Computed values

Crystal, System, Theory, Remark, ¹⁷O QCC (C_Q) [MHz], Asymmetry ηQ of the quadrupole coupling tensor
amorphous InGaZnO4 of low density (5.53 g/cm³), "O atom (bonded to 3 In and 1 Ga; 3.32 Å from the defect) at an O vacancy (charge +2; the missing O was bonded to 2 In and 1 Zn; nearest metals In at 2.2 Å, In at 2.4 Å, Zn at 2.6 Å, Zn at 3.7 Å and Zn at 3.7 Å)", r²SCAN, such values missed their lab check; a learned potential made the glass, -2.88, 0.54